[optB88-vdW//rev-vdW-DF2] Ru(C2H5)(ads) → Ru(ads) + C2H5(ads) on Ru(10-15) (remark: the same calculation in rev-vdW-DF2 missed its lab check): transition-state energy relative to the adsorbed reactant = 0.39 eV
[rev-vdW-DF2 with HSE06 band edges] α-Al2O3, cobalt substituting for aluminum, chemical potentials referenced to the elemental phases (remark: not checked against measurements): E_form (EF at midgap) = 5.32 eV, most stable charge state with the Fermi level at midgap = 0.00 e